compound; space group; functional; shear modulus G [GPa]; modulus of elasticity in tension [GPa]
NbNiGe; Pnma; r2SCAN; 78; 208
Sc4Bi2O; I4/mmm; r2SCAN; 40; 102
CuP10; P-1; r2SCAN+rVV10; 22; 52
Ba2NbO4; I4/mmm; r2SCAN+rVV10; 57; 149